{"compound": "Ru(dmpd)2 adsorbed on Ru(0001) precovered with 10.1 H per nm²", "system": "1.59 nm² cell, dmpd: 2,4-dimethylpentadienyl", "method": "RPBE//rev-vdW-DF2", "remark": "the same calculation in rev-vdW-DF2 missed its lab check on clean surfaces; the search may have missed a lower arrangement of the layer", "ΔE_ads (negative for stable adsorption) [eV]": 1.24, "weakening of adsorption relative to the clean surface (positive if weaker) [eV]": 0.28}
{"compound": "thermal ALD of Rh on Rh(100) from Rh(acetylacetonate)(CO)2, followed by B2H6", "system": "doses: 10 Pa for 2 s then 100 Pa for 10 s, with 5 s purges, acac: acetylacetonate", "method": "a mean-field microkinetic model on RPBE//rev-vdW-DF2 (worse than guessing on published processes)", "remark": "this model missed its lab check; the model has no sink for the precursor's carbon, so any that stays limits growth; saturation is unsure, as dense layers rebuild the surface; no growth of Rh, with solid B favoured; that may be false, as this functional puts deposition too far uphill", "net Rh gain per ALD cycle at a substrate temperature of 100 °C [atoms/nm²]": 0.00, "net Rh gain per ALD cycle at a substrate temperature of 200 °C [atoms/nm²]": 0.00, "net Rh gain per ALD cycle at a substrate temperature of 300 °C [atoms/nm²]": 0.00, "net Rh gain per ALD cycle at a substrate temperature of 400 °C [atoms/nm²]": 0.00}
{"compound": "gallium phosphide", "system": "Si_Ga–Te_P pair, most stable geometry for each charge state", "method": "DD-r2SCAN", "remark": "the pair may not be bound; not checked against measurements", "lowest principal value of the elastic dipole tensor for q = +2, EF = E_VBM (positive = expansive) [eV]": 8.0, "elastic dipole P_mid (intermediate eigenvalue, positive for outward expansion of the crystal), charge +2, EF = VBM [eV]": 8.0, "elastic dipole tensor, max. principal value (q = +2, EF at VBM, > 0 for expansion) [eV]": 9.2}
{"compound": "m-zirconium dioxide", "system": "point defect Ag_Zr, charge -2, spin 1/2, about C1 symmetry, nucleus: O with 2 Zr at 1.97 to 2.09 Å and 1 Ag at 2.08 Å, 2.08 Å from the atom with the most spin", "method": "PBEsol on HSE06 geometries", "¹⁷O isotropic hyperfine coupling constant [MHz]": -45.9, "A_dip(¹⁷O) (A∥ = A_iso + 2A_dip) [MHz]": -16.9, "CQ(¹⁷O) [MHz]": -3.23, "Voronoi spin population of the atom [electrons]": 0.108}
{"compound": "cubic scandium trialuminide", "space_group": "Pm-3m, no. 221", "system": "titanium atoms randomly occupying scandium lattice sites, defect-to-lattice-site ratio 5.8:100, corresponding to 23% of the scandium positions", "method": "LDA on PBEsol geometries", "density of states at the Fermi level [states/(eV atom)]": 0.34}
{"compound": "a-InGaZnO (In:Ga:Zn = 10:1:1)", "system": "O atom (bonded to 3 In; 3.26 Å from the defect) at an O vacancy (charge +2; the missing O was bonded to 4 In; nearest metals In at 2.3 Å, In at 2.5 Å, In at 2.5 Å, In at 3.1 Å and In at 3.6 Å)", "method": "DFT-r2SCAN", "remark": "not checked against measurements; a learned potential made the glass; without the cell's charged background, about 0.2 eV higher per unit of positive charge; with the core hole its sign may differ", "initial-state O 1s core-level shift (CLS) from the mean O binding energy in the defect-free film [eV]": -0.10, "defect-induced initial-state shift in the O 1s binding energy of the same atom [eV]": 0.17}
{"compound": "amorphous In-Ga-Zn oxide (In:Ga:Zn = 1:1:2)", "system": "Zn atom (bonded to 5 O; 3.55 Å from the defect) at an O vacancy (charge 0; the missing O was bonded to 2 In, 1 Ga and 1 Zn; nearest metals Ga at 1.6 Å, In at 1.9 Å, Zn at 2.3 Å, In at 2.7 Å and Ga at 3.0 Å)", "method": "LAK on r2SCAN geometries", "remark": "such values missed their lab check; a learned potential made the glass; includes a lasting rearrangement of the glass", "C_Q(⁶⁷Zn) [MHz]": 17.4}
{"compound": "AlN(0001) with 0.75 F per top-layer Al atom", "system": "surface Al atom (bonded to F and 3 N; 1.8 Å below the adsorbate-free surface's top heavy atom; Al-F 1.66 Å, Al-N 1.88 to 1.91 Å) beside intact adsorbed Hf(NMe2)4, adsorbed at a surface density of 1.00 × 10¹⁴ per cm²", "method": "r2SCAN ΔSCF on r2SCAN+rVV10 geometries", "remark": "its lab check passed, but had no case like this; the slab has an unscreened polarization field; partly dissociated, with a bond stretched by over 18%; the slab's own field lowers the top's lines by roughly 0.55 eV against the substrate's; a bond of the surface opens", "binding energy offset of the aluminum 2p3/2 photoemission peak from the substrate's own peak [eV]": -0.39, "initial-state component of the Al 2p3/2 binding energy shift with respect to the substrate line [eV]": -0.74}
{"compound": "cubic diamond (carbon)", "system": "C_i–H_i pair, N↑ − N↓ equivalent to 1 μB at q = 0 and 0 μB at q = -1", "method": "DD-r2SCAN", "remark": "such values missed their lab check", "PL band width W(0 K) for electron capture by the 0 state [eV]": 0.18, "full width at half maximum of the emission band at 0 K for hole capture at charge -1 [eV]": 0.19}
{"compound": "a-InGaZnO (In:Ga:Zn = 1:2:1)", "system": "In atom (with a share of the trapped electrons; neighbours O at 2.18, 2.20, 2.30 and 2.38 Å; nearest metal Ga at 2.70 Å; 1.98 Å from the defect) at an O vacancy (charge 0; the missing O was bonded to 1 In and 3 Ga; nearest metals Ga at 1.4 Å, In at 2.0 Å, Ga at 2.3 Å, Ga at 2.6 Å and Ga at 3.5 Å)", "method": "HSE06 on r2SCAN geometries", "remark": "such values missed their lab check, which had only other elements; a learned potential made the glass", "C_Q (e²qQ/h) of ¹¹⁵In [MHz]": -281, "asymmetry parameter of the nuclear quadrupole interaction": 0.86}
{"compound": "4H-silicon carbide", "system": "B_C–B_C pair, 4H, q = 0, C site (4 × Si at 1.89 Å)", "method": "DFT-r2SCAN", "remark": "such values missed their lab check; the frozen core may make Si's shifts 10 to 20% too large", "Si 2p EB(defective) − EB(pristine) in the initial-state picture for an atom 1.4 Å from the defect centre [eV]": -0.33, "Si 2p EB(defective) − EB(pristine) in the initial-state picture for an atom 2.4 Å from the defect centre [eV]": -0.61, "initial-state Si 2p core-level binding-energy shift relative to the perfect crystal, averaged over 3 atoms 2.5 Å from the defect center [eV]": -0.59, "initial-state Si 2p core-level binding-energy shift relative to the perfect crystal, averaged over 2 atoms 3.3 Å from the defect center [eV]": 0.09}
{"compound": "Si2CN4", "space_group": "Aea2", "system": "interstitial W, with the pure elements as reservoirs", "method": "DFT-HSE06", "remark": "a lower state may be missing; a hybrid suits this metal reservoir poorly; not checked against measurements", "defect formation energy at the valence band maximum (q = -1) [eV]": 7.40, "defect formation energy at the valence band maximum (q = -3) [eV]": 17.53}
{"compound": "amorphous In-Ga-Zn oxide (In:Ga:Zn = 3:1:1)", "system": "In atom (bonded to 6 O; 3.49 Å from the defect) at an O vacancy holding one H (charge +1; as H on metal; the missing O was bonded to 1 In and 2 Ga; nearest metals Ga at 1.9 Å, Ga at 2.2 Å, In at 2.8 Å, In at 3.4 Å and In at 3.5 Å)", "method": "DFT-r2SCAN", "remark": "not checked against measurements; a learned potential made the glass; without the cell's charged background, about 0.2 eV higher per unit of positive charge; with the core hole its sign may differ", "initial-state In 1s core-level shift (CLS) from the mean In binding energy in the defect-free film [eV]": -0.32, "defect-induced initial-state shift in the In 1s binding energy of the same atom [eV]": 0.14}
{"compound": "bare Nb(110) surface", "system": "reaction WCl5 → WCl4* + Cl* (dissociative adsorption), surface cell area 1.23 nm²", "method": "r2SCAN+rVV10", "remark": "other bonds change too", "zero-point energy correction to the reaction energy from the separated reactants to the product [eV]": 0.02}
{"compound": "Ge(100)-(2×1) with coadsorbed SH and H (one pair per dimer, all SH along one edge of the dimer row)", "system": "band of the Ge-S stretch of SH bonded to Ge (2 modes per cell) at the reacting site before the step S-H* + SiMe3(NMe2) → S-SiMe3* + HNMe2, 1.3 nm² supercell", "method": "DFT-PBEsol", "remark": "not checked against measurements", "IR band intensity per simulation cell (electric field along the surface normal) [km/mol]": 9.5}
{"compound": "atomic P adsorbate on the Pd(100) slab", "system": "P coverage 1.6 atoms/nm², lowest-energy site", "method": "r2SCAN+rVV10 on rescaled rev-vdW-DF2 geometries", "remark": "the same calculation in rev-vdW-DF2 missed its lab check on pure metals", "E_ads(P) vs. PH3(g) − 3/2 H2(g) (exothermic if < 0) [eV]": -3.08}